First-principles data

- RaRuPdSb2 (space group P4/nmm): r2SCAN net moment 0.0 μB per atom